Simulation summary

DFT (LDA) gives a neutral Al vacancy (site 3 of 5) in NbWAl10 (P312) (36-atom cell, from the pure elements) (remark: doubtful: it includes the strain energy of another functional's geometry) a formation energy of 2.33 eV.
SCAN predicts that a neutral B vacancy defect (Vac_B) in c-BP (54-atom cell, P-rich) (remark: doubtful: it includes the strain energy of another functional's geometry) has a formation energy of 3.20 eV.
DFT (PBEsol) predicts that a neutral P vacancy defect (Vac_P) (site 1 of 4) in Ga2 In5 P7 (No. 8) (28-atom cell, from the pure elements) has a formation energy of 2.54 eV.
PET-MAD-S 1.6 (machine-learned potential) predicts that a neutral Sn-on-Ge antisite in Sn3Ge (P-4m2) (under -1.6% of biaxial strain in the (001) plane, 32-atom cell, Ge-rich) has a formation energy of -0.12 eV.
DFT (r2SCAN) gives a neutral N vacancy defect (Vac_N) (site 5 of 5) in Al1 N5 Sc3 Y1 (No. 160) (30-atom cell, from the pure elements) (remark: doubtful) a formation energy of 3.96 eV.
r2SCAN+D3(BJ) predicts that a neutral W vacancy defect (Vac_W) in Hf2 N6 Nb3 W1 (No. 156) (48-atom cell, from the pure elements) (remark: doubtful: it includes the strain energy of another functional's geometry) has a formation energy of -0.49 eV.
DFT (PBEsol) predicts that a neutral Nb vacancy defect (Va_Nb) in C2 Nb1 V1 (No. 187) (36-atom cell, from the pure elements) has a formation energy of 4.11 eV.
DFT (r2SCAN) predicts that neutral Bi on the Ga site (Bi_Ga) in Al1 Bi2 Ga1 (No. 156) (36-atom cell, from the pure elements) has a formation energy of 1.14 eV.
DFT (LDA) gives a neutral In-on-P antisite (site 2 of 4) in In3P2As (P3m1) (36-atom cell, from the pure elements) (remark: doubtful) a formation energy of 2.30 eV.
DFT (PBEsol) gives neutral Ti on the Ba site (Ti_Ba) in Ba2 O6 Sn1 Ti1 (No. 38) (30-atom cell, from the pure elements) (remark: doubtful) a formation energy of 3.40 eV.
DFT (PBEsol) gives a neutral Lu-on-Y antisite (site 3 of 3) in La2Y3LuO9 (Cm) (30-atom cell, from the pure elements) (remark: doubtful: it includes the strain energy of another functional's geometry) a formation energy of 0.23 eV.
PET-OMAD-S (machine-learned potential) gives a neutral Ta vacancy defect (Vac_Ta) (6-fold site) in C3 Hf1 Nb1 Ta2 (No. 160) (28-atom cell, from the pure elements) a formation energy of 6.47 eV.
DFT (LDA) gives a neutral Mo vacancy (site 2 of 2) in WMo3N4 (P-6m2) (32-atom cell, from the pure elements) a formation energy of 0.27 eV.
MACE-MPA-0+D3(BJ) (machine-learned potential) predicts that a neutral O vacancy (site 1 of 4) in Mg3ZnO4 (Pmm2) (under +0.75% of biaxial strain in the (010) plane ({0001} on the underlying hexagonal axes), 32-atom cell, from the pure elements) has a formation energy of 5.99 eV.
PBE+D3(BJ) predicts that neutral Te on the Se site (Te_Se) (6-fold site) in Sb2 Se1 Te2 (No. 1) (30-atom cell, from the pure elements) has a formation energy of 0.39 eV.
DFT (r2SCAN) predicts that a neutral Te vacancy defect (Vac_Te) in Pb1 S1 Sn1 Te1 (No. 160) (28-atom cell, from the pure elements) (remark: doubtful: it includes the strain energy of another functional's geometry) has a formation energy of 1.39 eV.
r2SCAN+rVV10 predicts that neutral P on the Sb site (P_Sb) in As1 Ga3 P1 Sb1 (No. 44) (30-atom cell, from the pure elements) (remark: doubtful: it includes the strain energy of another functional's geometry) has a formation energy of -0.72 eV.
PET-OMat-S (machine-learned potential) predicts that neutral S on the W site (S_W) in 3R-WS2 (No. 160) (36-atom cell, W-rich) (remark: doubtful: it includes the strain energy of another functional's geometry) has a formation energy of 7.08 eV.
PBE+D3 gives a neutral Se vacancy defect (Vac_Se) (site 1 of 2) in γ-GaSe (28-atom cell, Ga-rich) (remark: doubtful: it includes the strain energy of another functional's geometry) a formation energy of 1.54 eV.
revTPSS gives a neutral native As interstitial (As_i) in As2 In6 P3 Sb1 (No. 1) (24-atom cell, from the pure elements) (remark: doubtful: it includes the strain energy of another functional's geometry) a formation energy of 2.36 eV.
rev-vdW-DF2 predicts that a neutral Mo vacancy defect (Vac_Mo) (site 3 of 3) in Mo3 Te8 W1 (No. 25) (24-atom cell, from the pure elements) has a formation energy of 3.03 eV.
DFT (PBE) predicts that a neutral N vacancy defect (Vac_N) (next to 1 B) in Al1 B2 N3 (No. 8) (30-atom cell, from the pure elements) has a formation energy of 4.15 eV.
DFT (LDA) gives a neutral Nb vacancy defect (Vac_Nb) in Ga3 Hf3 Nb2 (No. 193) (32-atom cell, from the pure elements) a formation energy of 3.38 eV.
DFT (PBEsol) predicts that a neutral As vacancy (7-fold site) in Ca3In2As4 (Pnnm) (36-atom cell, from the pure elements) (remark: doubtful) has a formation energy of 1.79 eV.